compound, symmetry, functional, result
monoclinic V₂Se₉, "C2/c, #15", r2SCAN+rVV10, electric field gradient Vzz at V 3.28 ×10²¹ V/m²; EFG asymmetry parameter η at the V site 0.73; magnitude of the V quadrupole coupling constant 4.13 MHz; highest nuclear quadrupole resonance frequency of vanadium 0.834 MHz
triclinic CsKNbSeS₂, "P1̄, #2", r2SCAN+rVV10, electric field gradient Vzz at Cs 2.92 ×10²¹ V/m²; EFG asymmetry parameter η at the Cs site 0.19; magnitude of the Cs quadrupole coupling constant 0.242 MHz; highest nuclear quadrupole resonance frequency of cesium 0.052 MHz; electric field gradient Vzz at K -0.89 ×10²¹ V/m²; EFG asymmetry parameter η at the K site 0.56
hexagonal La₁₀Ge₃Te₃, "P6̄2m, #189", r²SCAN, electric field gradient Vzz at Ge 3.94 ×10²¹ V/m²; EFG asymmetry parameter η at the Ge site 0.93; magnitude of the Ge quadrupole coupling constant 18.7 MHz; highest nuclear quadrupole resonance frequency of germanium 2.88 MHz; electric field gradient Vzz at Te 3.24 ×10²¹ V/m²; EFG asymmetry parameter η at the Te site 0.08
tetragonal Ca₁₁(CN₂)₂N₆, "P4₂/mnm, #136", r²SCAN, electric field gradient Vzz at C -4.00 ×10²¹ V/m²; EFG asymmetry parameter η at the C site 0.02
MnSn2SbS5, Cmc21, r2SCAN+rVV10, electric field gradient Vzz at Mn 2.62 ×10²¹ V/m²; EFG asymmetry parameter η at the Mn site 0.97; magnitude of the Mn quadrupole coupling constant 20.9 MHz; highest nuclear quadrupole resonance frequency of manganese 5.55 MHz; electric field gradient Vzz at Sb -4.49 ×10²¹ V/m²; EFG asymmetry parameter η at the Sb site 0.43
ScSnTaO6, P42nm, r²SCAN, electric field gradient Vzz at Ta 14.3 ×10²¹ V/m²; EFG asymmetry parameter η at the Ta site 1; magnitude of the Ta quadrupole coupling constant 1099 MHz; highest nuclear quadrupole resonance frequency of tantalum 210 MHz
tetragonal Ra₂H₂Po, "I4/mmm, #139", r2SCAN+rVV10, electric field gradient Vzz at Po 13.5 ×10²¹ V/m²; EFG asymmetry parameter η at the Po site 0.00
K2LaYTe4, P2/m, r2SCAN+rVV10, electric field gradient Vzz at La 1.77 ×10²¹ V/m²; EFG asymmetry parameter η at the La site 0.57; magnitude of the La quadrupole coupling constant 8.81 MHz; highest nuclear quadrupole resonance frequency of lanthanum 1.82 MHz; electric field gradient Vzz at Y 0.63 ×10²¹ V/m²; EFG asymmetry parameter η at the Y site 0.36
orthorhombic RaLaZnAmO₅, "Fmmm, #69", r²SCAN, electric field gradient Vzz at Zn -6.03 ×10²¹ V/m²; EFG asymmetry parameter η at the Zn site 0.22; magnitude of the Zn quadrupole coupling constant 17.8 MHz; highest nuclear quadrupole resonance frequency of zinc 5.29 MHz
monoclinic ScZrCu, "C2/m, #12", r²SCAN, electric field gradient Vzz at Sc -0.92 ×10²¹ V/m²; EFG asymmetry parameter η at the Sc site 0.69; magnitude of the Sc quadrupole coupling constant 4.91 MHz; highest nuclear quadrupole resonance frequency of scandium 0.999 MHz; electric field gradient Vzz at Zr 3.16 ×10²¹ V/m²; EFG asymmetry parameter η at the Zr site 0.12
hexagonal WFe₂, "P6₃/mmc, #194", r²SCAN, electric field gradient Vzz at W -1.48 ×10²¹ V/m²; EFG asymmetry parameter η at the W site 0.00
monoclinic Ag₂CrV₂S₆, "C2/m, #12", r²SCAN, electric field gradient Vzz at Ag -20.9 ×10²¹ V/m²; EFG asymmetry parameter η at the Ag site 0.01; electric field gradient Vzz at Cr 2.52 ×10²¹ V/m²; EFG asymmetry parameter η at the Cr site 0.08; magnitude of the Cr quadrupole coupling constant 9.14 MHz; highest nuclear quadrupole resonance frequency of chromium 4.57 MHz